Simulation summary

Task: estimate the r²SCAN+D4 result for Hg7O6Cl2 [P-1].
Answer: density 9.08 g/cm³

In the lab, Al2Se3 (phase not stated) shows a formation enthalpy of -542.7 kJ/mol, or -1.125 eV/atom (298 K).
Task: estimate the HSEsol result for aluminum selenide [Pna2_1].
Answer: energy of formation -0.98 eV/atom

Task: estimate the DFT-PBE result for TiW2Al [Fm-3m].
Answer: net moment 0.00 μB/atom

In experiments on LiMgAlH6 (P321), the formation enthalpy is -186.4 kJ/mol.
Task: estimate the DFT-r2SCAN result for LiMgAlH6 [P-31c].
Answer: energy of formation -0.24 eV/atom

Task: estimate the DFT-r2SCAN result for YMgGe [P-62m].
Answer: volume 22.1 Å³/atom

Task: estimate the DFT-PBE result for ReMn5H3 [P31m].
Answer: volume 8.3 Å³/atom

Q: What does r²SCAN+U+rVV10 give for V2WBr12 [P-31m] (remark: the magnetic order is undecided)?
A: The net moment is 0.27 μB/atom.

Q: What does DFT-r2SCAN give for Rb2NaOsO6 [Imm2]?
A: The density is 5.18 g/cm³, the energy above competing phases is 44 meV/atom and the cohesive energy is 4.19 eV/atom.